MS0 run on Rb4KNaSb2 (space group P-6m2), As_{Sb} center (next to 3 K and 8 Rb), 1 out of 8 (remark: doubtful: it includes the strain energy of another functional's geometry) finished: substitution energy = 0.3 eV
r2SCAN+SOC run on Pt2Ge (space group P31m), Sb_{Pt} center (10-fold site), 1 out of 18 (remark: doubtful: it includes the strain energy of another functional's geometry) finished: substitution energy = 0.9 eV
DFT (PBEsol) run on CaPd4P2 (space group P42/mnm), (001)-oriented surface, 7.4 Å slab finished: density of states within about 0.2 eV of the Fermi energy = 0.886 states/eV per atom
MS-B86bl run on Ag5Pb2O6 (space group P-31m), He_{i}[0] center, supercell of 39 atoms finished: density of states within about 0.4 eV of the Fermi energy = 0.097 states/eV per atom